YPt2Ge2 (Cmme)
functional: r²SCAN
density of electronic states g(E) within roughly 0.4 eV on either side of the Fermi level: 0.458 states/eV per atom

Au2Ga2Sb (P63/mmc), neutral Sb vacancy, 30-atom cell
functional: HSE06
density of electronic states g(E) within roughly 0.4 eV on either side of the Fermi level: 0.309 states/eV per atom

SrMg11Ni (C2/m), neutral Mg vacancy (next to 12 Mg, 1 Ni and 1 Sr), 52-atom cell
functional: HSE12
density of electronic states g(E) within roughly 0.4 eV on either side of the Fermi level: 0.426 states/eV per atom

TaSn3S8 (P-3m1), neutral Ta-on-Sn antisite (site 1 of 2), 36-atom cell
functional: LDA
density of electronic states g(E) within roughly 0.4 eV on either side of the Fermi level: 0.225 states/eV per atom

Ru$_{3}$NbTa$_{2}$ (P4/mmm, #123)
functional: revTPSS
density of electronic states g(E) within roughly 0.4 eV on either side of the Fermi level: 0.797 states/eV per atom

Rh$_{5}$VHf$_{2}$ (Pbam, #55), titanium substituting for hafnium (Ti$_{Hf}$), substituted fraction x = 1/8
functional: r2SCAN+rVV10+SOC
density of electronic states g(E) within roughly 0.4 eV on either side of the Fermi level: 0.652 states/eV per atom

AlZn$_{3}$Pt$_{4}$La$_{2}$ (P$\bar{4}$m2, #115)
functional: HSE06
density of electronic states g(E) within roughly 0.4 eV on either side of the Fermi level: 0.465 states/eV per atom

Pt5In (P-62m)
functional: HSE06
density of electronic states g(E) within roughly 0.4 eV on either side of the Fermi level: 0.753 states/eV per atom

La4SnSbSe2 (P2/m), neutral Sb vacancy, 32-atom cell
functional: r2SCAN+D3(BJ)
density of electronic states g(E) within roughly 0.4 eV on either side of the Fermi level: 0.437 states/eV per atom

IrMgP (Pnma, #62), zinc substituting for magnesium (Zn$_{Mg}$), substituted fraction x = 1/8
functional: PBEsol
density of electronic states g(E) within roughly 0.4 eV on either side of the Fermi level: 0.325 states/eV per atom

NbTaTi (P3m1, #156), tungsten substituting for titanium (W$_{Ti}$), substituted fraction x = 1/9
functional: r²SCAN
density of electronic states g(E) within roughly 0.4 eV on either side of the Fermi level: 1.354 states/eV per atom

CaMg3Al8 (P3m1), neutral Al vacancy (site 4 of 4), 36-atom cell
functional: r²SCAN
density of electronic states g(E) within roughly 0.4 eV on either side of the Fermi level: 0.419 states/eV per atom

LaPt3Al2 (P6/mmm)
functional: TM
density of electronic states g(E) within roughly 0.4 eV on either side of the Fermi level: 0.398 states/eV per atom

ScNi2In (Fm-3m), Nb substituting for Sc, 25% Nb
functional: AM05
density of electronic states g(E) within roughly 0.4 eV on either side of the Fermi level: 0.699 states/eV per atom

CoFe$_{7}$B$_{4}$ (Amm2, #38), neutral cobalt-on-iron antisite (Co$_{Fe}$) (site 5 of 5), calculated in a cell of 36 atoms
functional: AM05
density of electronic states g(E) within roughly 0.4 eV on either side of the Fermi level: 0.857 states/eV per atom
spin polarisation of the electronic states near the Fermi level: -21.17 %
total spin magnetic moment of the cell: 40.99 Bohr magnetons
maximum atom-resolved spin moment: 2.058 Bohr magnetons

AlRh$_{3}$La$_{2}$ (R$\bar{3}$m, #166), neutral lanthanum monovacancy (V$_{La}$), calculated in a cell of 24 atoms
functional: r2SCAN+SOC
density of electronic states g(E) within roughly 0.4 eV on either side of the Fermi level: 0.445 states/eV per atom